DFT results

α-alumina, Zn-C pair (Zn_Al–C_O), charge -1, spin 1, about C1 symmetry, nucleus: Al with 5 O at 1.86 to 1.99 Å and 1 C at 1.94 Å, 1.94 Å from the atom with the most spin
functional: PBEsol on HSE06 geometries
remark: the isotropic part lacks core polarization
isotropic ²⁷Al hyperfine coupling a: 29.5 MHz
axial ²⁷Al hyperfine coupling b (A∥ = a + 2b): 4.89 MHz

wurtzite AlN in P63mc, Re on Al's site, charge +3, spin 1/2, about Cs symmetry, nucleus: Al with 4 N at 1.86 to 2.01 Å, 3.23 Å from the atom with the most spin
functional: PBEsol on HSE06 geometries
remark: the isotropic part lacks core polarization
isotropic ²⁷Al hyperfine coupling a: 19.4 MHz
axial ²⁷Al hyperfine coupling b (A∥ = a + 2b): 3.46 MHz